HCO adsorbed on Ir(111) precovered with 1.9 (Cp) per nm², 1.61 nm² cell
functional: rev-vdW-DF2
remark: the layer has a lower arrangement that the search missed
nearest-neighbour C_ads–Ir_surf distance: 1.94 angstrom
nearest-neighbour O_ads–Ir_surf distance: 2.20 angstrom
C-H bond length of the adsorbed species: 1.11 angstrom
C-O bond length of the adsorbed species: 1.27 angstrom

cyclo[CCHCHCHCH] adsorbed on Al/Ir-terminated IrAl(110) precovered with 4.9 AlCl per nm², 1.02 nm² cell
functional: rev-vdW-DF2
remark: the layer rearranges into a higher form than its reference, and a lower one may exist
nearest-neighbour C_ads–Ir_surf distance: 2.14 angstrom
nearest-neighbour C_ads–Al_surf distance: 2.29 angstrom
longest C-C bond length in the adsorbate: 1.50 angstrom
longest C-H bond length in the adsorbate: 1.10 angstrom